First-principles data

| compound | system | method | ground-state QTAIM charge of Hf [e] | q_Bader(Hf) with the core hole (hole charge included) [e] |
|---|---|---|---|---|
| chlorinated monoclinic HfO2(-111), with 2.3 terminal Cl and 6.9 bridging Cl per nm² | surface Hf atom (bonded to 5 O and 2 Cl; 2.3 Å below the surface's top heavy atom; one of 3 alike) | r2SCAN on r2SCAN+rVV10 geometries | 2.59 | 2.71 |